First-principles data

We ran r²SCAN with HSE06 band edges on C_O in Ba₃ZnON₂ (space group P4/mmm, tetragonal) (remark: further charges may be stable) and found that its ZPL energy for electron capture by the 0 charge state is 0.70 eV, its structural relaxation energy after a defect of charge 0 captures an electron is 0.48 eV, its average vibrational quantum for electron capture by a centre of charge 0 is 29 meV, its lower limit of the Huang-Rhys parameter for electron capture at q = 0 is 16.8 and its classical barrier for nonradiative electron capture in the 0 charge state is 0.03 eV.
We ran HSE06 on Liᵢ in palmierite-type strontium phosphate (remark: further charges may be stable) and found that its donor level (+1/0) above Ev is 6.57 eV and its donor level (+1/0) below Ec is 0.87 eV.
We ran r²SCAN+U on the Sr₂NbMoO₆ (100) surface (space group C2/m, monoclinic) (top layer Sr₂O₂, then 2 O and, on the other side, top layer 2 O, then NbMo) and found that its avg. surface energy γs is 1.31 J/m² and its average isotropic surface stress (positive = tensile) is 1.5 N/m.
We ran r²SCAN on a disordered solid solution of Sr(GdₓY₁₋ₓ)₂O₄ (x = 0.625) (space group Pnma, orthorhombic) and found that its average magnitude of the local Gd spin moment (atomic spheres) is 6.84 Bohr magnetons.
We ran r²SCAN on the Co₇Al₁₂ (010) surface (space group P-1, triclinic) (top layer half a layer of CoAl₂, then CoAl) and found that its displacement of surface cobalt atoms away from the middle of the slab is -0.03 Å.
We ran r²SCAN on the Dy₅Tl₃ (10-10) surface (space group P6₃/mcm, hexagonal) (top layer Tl, then Dy) and found that its E_surf is 1.20 J/m².
We ran r²SCAN with HSE06 band edges on Hᵢ in SrZn₂O₃ (space group Immm, orthorhombic) (at the allowed chemical potentials that minimize its formation energy) and found that its E_form at the VBM (q = +1) is -1.06 eV and its E_form at the VBM (q = -1) is 4.57 eV.
We ran r²SCAN+U on the (0001) surface of NiSnTeO6 (space group P-31c) (ending in half a plane of NiTe over 3 O, from the bulk band edges) and found that its ionization potential (IP) is 7.02 eV.
We ran r²SCAN+U on a disordered solid solution of FeₓAl₁₋ₓF₃ (x = 0.25) (space group R-3c, rhombohedral) and found that its mixing energy is 11.3 meV per atom, its interaction parameter of mixing Ω_mix is 0.241 eV per shared site, its total spin moment per atom is 0.00 μ_B/atom, its density ρ is 3.39 g/cm3 and its volume expansion relative to Vegard's rule is -0.6 %.
When Ir on Mo's site in 2H-MoS2 (space group P63/mmc) (in the growth that favours it most) is calculated with r²SCAN+rVV10 with HSE06 band edges, the E_form at the VBM (q = +3) is 3.02 eV, the E_form at the VBM (q = +2) is 2.85 eV, the E_form at the VBM (q = +1) is 2.44 eV, the E_form at the VBM (q = 0) is 3.01 eV, the E_form at the VBM (q = -1) is 3.85 eV and the E_form at the VBM (q = -2) is 5.34 eV.
We ran r²SCAN on the Sc₃IrGa₃Si₂ (10-11) surface (space group P-62m, hexagonal) (top layer half a layer of Ga, then Sc) and found that its E_surf is 1.63 J/m².
We ran HSE06 on Cd on Ga's site next to Fe on Ga's site in wurtzite GaN (space group P63mc) and found that its pair binding energy for EF at the VBM (> 0 is attractive) is 0.39 eV, its pair binding energy for EF at midgap (> 0 is attractive) is 0.07 eV, its pair binding energy for EF at the CBM (> 0 is attractive) is -0.37 eV and its pair binding energy for neutral pair from neutral constituents (> 0 is attractive) is 0.35 eV.